First-principles data

Cs2LiTlBi2 in Ibam by r2SCAN+rVV10 => 5p orbital population per Cs atom (occupied states) 5.9, barycentre of the filled part of the Cs 5p band referenced to the Fermi energy -9.74 eV, 6s orbital population per Tl atom (occupied states) 1.4, barycentre of the filled part of the Tl 6s band referenced to the Fermi energy -6.24 eV, 6p orbital population per Tl atom (occupied states) 1.8, 6s orbital population per Bi atom (occupied states) 1.7
GaIn2La in P4/mmm by DFT (r2SCAN) => avg. Bader vol. (La) 23.2 Å3, avg. Bader vol. (In) 26.8 Å3, avg. Bader vol. (Ga) 24.8 Å3
SrGeAs2O8 in C2/m by DFT (r2SCAN) => splitting of the top two valence bands 0.10 eV
Rh4NiMo3 in I4/mmm by DFT (r2SCAN) => avg. Bader vol. (Mo) 13.2 Å3, avg. Bader vol. (Ni) 11.1 Å3, avg. Bader vol. (Rh) 15.2 Å3
Ga5Zn2La5 in C2/m by DFT (r2SCAN) => colour parameter L* 78, a* value -1, CIE b* 1, C*_ab 1
NiIr2O6 in P42/mnm by r2SCAN+U => volume per atom 10.4 Å^3/atom
SnGeO3 in R-3 by r2SCAN+rVV10 => B/G ratio 1.40, longitudinal acoustic velocity 4.14 km/s, transverse speed of sound 2.50 km/s, v_m 2.76 km/s, Debye characteristic temperature 337 K, theoretical minimum κ_L 0.85 W/(m·K)
Cu3Ir2La3 in Cmcm by DFT (r2SCAN) => real part ε_1 of the complex permittivity for 633 nm light 3.5, optical dielectric constant (imaginary part, 633 nm) 22
PdPtZn2 in P4/mmm by DFT (r2SCAN) => unscreened free-electron (Drude) plasma energy 7.13 eV, minimum unscreened plasma energy over polarizations 6.11 eV, plasmonic figure of merit −ε′/ε″ at 633 nm 0.44, total solar absorptance of an opaque surface 33 %, VLT (10 nm film) 33 %, mean ε2 over 800–2500 nm (interband only, no Drude term) 17
N2H6B2F8 in P-1 by r2SCAN+rVV10 => average net Bader charge per B atom 2.52 e, average net Bader charge per N atom -0.78 e, average net Bader charge per H atom 0.56 e, average net Bader charge per F atom -0.85 e
Sn4Au2Y3 in C2/m by DFT (r2SCAN) => σ_abs/V for a small spherical nanoparticle in water at λ = 400–700 nm 14 μm²/μm³, σ_abs/V for a small spherical nanoparticle in water at λ = 700–1350 nm 6.9 μm²/μm³
RhGeTe3 in R-3 by r2SCAN+rVV10 => incompressibility 37 GPa